Ba2HFBr2 (P-4m2) | optB88-vdW | calculated energy band gap: 4.18 eV
Cd2Zn3S2Se3 (Imm2, #44) | LDA | V/N: 22.6 Å^3/atom
LiAlC (F-43m, #216) | PET-OMat-S (machine-learned potential) (remark: without LO-TO splitting) | highest Γ-point phonon frequency: 570 1/cm
InGa2P3 (I-4m2, #119), (001) plane strained biaxially by -2.4% | PET-OMat-S (machine-learned potential) | strain energy: 9.386 meV/atom | average in-plane stress (σxx + σyy)/2 (tensile > 0): -2.851 GPa